Calculated properties

We ran PET-OMat-S (machine-learned potential) on substitutional Sb on the Mn site (Sb_Mn) in Heusler Fe2MnSi (substitution level 1/8) and found that its substitution energy is 2.17 eV. When a (11-20)-oriented ZnLaSi surface (P-6m2, No. 187) (d_slab = 23.0 Å) is calculated with DFT-r2SCAN, the DOS within ~0.2 eV of E_F is 0.723 states/eV per atom. We ran DFT-HSE06 on substitutional Cs on the Rb site (Cs_Rb) in HoNaRb2F6 (I4/m, No. 87) (substitution level 1/6) and found that its theoretical max. energy gap near E_F is 7.515 eV, its theoretical E_gap (HOMO-LUMO) is 7.515 eV, its total magnetization of the cell is 12 μ_B and its largest atomic spin magnetic moment is 3.934 μ_B. When Cd3S2Se (R3) is calculated with DFT-r2SCAN, the unit cell dimension a is 7.317 Å and the c-axis lattice parameter is 20.63 Å. We ran DFT-PBEsol on neutral Ag on the Bi site (Ag_Bi) in BiZnAg (C2/m, No. 12) (24-atom supercell) (remark: doubtful: a reported test of magnetic order or of stability may not show what is said of it) and found that its average outward relaxation of the first-neighbor shell around the defect is -0.213 Å and its greatest distance moved by any host atom is 1.345 Å. We ran DFT-HSE06 on a (010) film of Mo4Nb (t_film ≈ 9 Å, surface ∥ parent {110}_cubic, outermost Mo → W) and found that its theoretical VBM–CBM gap is 0.00 eV. When a sheet of Mo3Ta2S10 (Cm, No. 8) (1L) is calculated with rev-vdW-DF2, the work function Φ is 5.97 eV. When neutral S on the Cd site (S_Cd) in CdPb2SSe2 (I4mm, No. 107) (30-atom supercell) is calculated with DFT-PBEsol, the DOS within ~0.4 eV of E_F is 0.273 states/eV per atom. When a (100)-oriented BiCuS2 surface (Fdd2, No. 43) (d_slab = 9.5 Å) is calculated with DFT (LDA), the ionization energy is 4.76 eV. We ran DFT-HSE06 on a (11-20) film of Rb3HCl2 (t_film ≈ 9 Å, surface ∥ parent {110}_cubic, outermost Rb → K) and found that its theoretical VBM–CBM gap is 3.63 eV. We ran r²SCAN+rVV10 on PbPdLa (P-62m, No. 189) and found that its enthalpy of formation is -0.87 eV atom⁻¹. When a neutral O interstitial (O_i) in Au14MnMg (P4/mmm, No. 123) (32-atom supercell) is calculated with DFT-PBEsol (remark: doubtful), the total magnetization of the cell is 8.782 μ_B.